Calculated properties

compound; case; functional; remark; result
NH2/NH-terminated β-Si3N4(10-10) with 4.5 NH2 nm⁻² and 4.5 NH nm⁻²; "Cl atom (bonded to Hf; one of 4 alike) of intact adsorbed HfCl4, adsorption density 0.76 nm⁻²"; PBEsol ΔSCF on r2SCAN+rVV10 geometries; its lab check passed, but had no case like this; core-level Cl 2p3/2 binding energy (from the vacuum level of the adsorbate-free surface, calibrated to one measured line) 202.65 eV
bare (111)-oriented iridium surface; Cl atom (bonded to 3 Ir of the surface) of reacted ClF3 (split into Cl (on Ir) and 3 × F (on Ir)), adsorption density 0.98 nm⁻²; PBEsol ΔSCF on r2SCAN+rVV10 geometries; "its lab check passed, but had no case like this; other products may be lower"; core-level Cl 2p3/2 binding energy (from the Fermi level, calibrated to one measured line) 198.91 eV
Ru(0001), with a quarter layer of O in hcp hollows (2×2); "Cl atom (in Cl3Hf; bonded to Hf) of the adsorbed product of the step HfCl4 → HfCl3* + Cl*, coverage 0.99 per nm²"; PBEsol ΔSCF on r2SCAN+rVV10 geometries; "its lab check passed, but had no case like this; the product may have lower forms"; core-level Cl 2p3/2 binding energy (from the Fermi level, calibrated to one measured line) 198.18 eV
Mo(110), with half a layer of O in threefold hollows (2×1); Cl atom (bonded to Ti, and to 3 Mo of the surface) of intact adsorbed TiCl4, coverage 0.89 per nm²; RPBE ΔSCF on r2SCAN+rVV10 geometries; "its lab check passed, but had no case like this; partly dissociated, with a bond stretched by over 18%; at best metastable, as a reacted form is lower"; core-level Cl 2p3/2 binding energy (from the Fermi level, calibrated to one measured line) 199.07 eV
F–Si(100)(2×1) with one Si–F bond per dimer atom; Cl atom (bonded to Si of the surface) of reacted BCl3 (split into BCl2F (with F from the slab, with no bond to the surface) and Cl (on Si)), adsorption density 0.85 nm⁻²; r2SCAN ΔSCF on r2SCAN+rVV10 geometries; "its lab check passed, but had no case like this; other products may be lower"; core-level Cl 2p3/2 binding energy (from the vacuum level of the adsorbate-free surface, calibrated to one measured line) 205.17 eV
bare α-Al2O3(0001); "Cl atom (in Cl4Mo; bonded to Mo, and to Al of the surface; Cl-Mo 2.55 Å, Cl-surface Al 2.23 Å) of the adsorbed product of the step MoCl5 → MoCl4* + Cl*, coverage 0.73 per nm²"; PBEsol ΔSCF on r2SCAN+rVV10 geometries; "its lab check passed, but had no case like this; the product may have lower forms"; core-level Cl 2p3/2 binding energy (from the vacuum level of the adsorbate-free surface, calibrated to one measured line) 204.65 eV
chlorinated monoclinic HfO2(-111), with 2.3 terminal Cl and 6.9 bridging Cl per nm²; "surface Cl atom (bonded to 2 Hf; 0.5 Å below the surface's top heavy atom; one of 6 alike)"; HSE06 ΔSCF on r2SCAN+rVV10 geometries; its lab check passed, but had no case like this; core-level Cl 2p3/2 binding energy (from the vacuum level, calibrated to one measured line) 205.02 eV
non-crystalline SiO2 carrying 4.1 fluorine atoms per nm² of surface; Cl atom (bonded to Si of the surface) of reacted BCl3 (split into BCl2 (on O) and Cl (on Si)), adsorption density 0.69 nm⁻²; r2SCAN ΔSCF on r2SCAN+rVV10 geometries; "its lab check passed, but had no case like this; one small patch, and a learned potential made the glass; the surface is metastable, as it has a lower form; other products may be lower"; core-level Cl 2p3/2 binding energy (from the vacuum level of the adsorbate-free surface, calibrated to one measured line) 206.05 eV